## MoPdNi2Ge2 (P4mm), applied [110]–[001] shear of +5.4%
r2SCAN results
mean nearest-neighbour (NN) spacing: 2.414 angstrom
shortest Ge–neighbor distance in the first coordination shell: 2.359 angstrom
longest Ge–X distance (X = first-shell neighbor): 2.660 angstrom

## Mo2IrAg2Pt3 (Pmm2), uniaxially strained by -3% along [001], zero transverse strain
r2SCAN results
mean nearest-neighbour (NN) spacing: 2.749 angstrom
shortest Pt–neighbor distance in the first coordination shell: 2.753 angstrom
longest Pt–X distance (X = first-shell neighbor): 2.802 angstrom

## WMo3S4Te4 (P-6m2), +1.5% shear strain between [11-20] and [1-100]
r2SCAN+D3(BJ) results
mean nearest-neighbour (NN) spacing: 2.560 angstrom
shortest Mo–neighbor distance in the first coordination shell: 2.434 angstrom
longest Mo–X distance (X = first-shell neighbor): 2.694 angstrom

## Cu2HgSnS4 (I-42m), -4.5% uniaxial strain along [100], other dimensions held
r2SCAN results
mean nearest-neighbour (NN) spacing: 2.320 angstrom
shortest Cu–neighbor distance in the first coordination shell: 2.268 angstrom
longest Cu–X distance (X = first-shell neighbor): 2.269 angstrom